compound, space group, case, method, remark, result
ordered Cs0.5Rb1.5PdH4, P-4, -, DFT (LDA), -, mean electron effective mass 1.01 electron masses
titanite-type CaGe2O5, C2/c, at 4 GPa, DFT (r2SCAN), -, hole mass (harmonic mean over directions) 2.613 m_e; median energy of the optical transitions 10.87 eV
strontium molybdenum fluoride (SrMoF6), C2/m, -, DFT-PBEsol, -, formation energy -2.98 eV per atom
lutetium bromide (Lu2Br5), P21/m, -1.5% uniaxial strain along [010], rVV10, "doubtful: the average over energy may be far from the value at the Fermi level itself, and can even change the other way", density of states within about 0.4 eV of the Fermi level 0.365 states/eV per atom